{"compound": "Ru(cyclo[C(CH(CH2)(CH3))CHCHC(CH3)CHCH]) adsorbed on Ru(10-15)", "method": "rev-vdW-DF2", "minimum Ru-Ru bond length between adsorbate and surface [Å]": 2.46, "minimum bond length from adsorbed-species carbon to surface ruthenium [Å]": 2.10, "longest carbon-carbon bond length in the adsorbate [Å]": 1.54, "d_max(Ru-C) within the adsorbate [Å]": 2.31}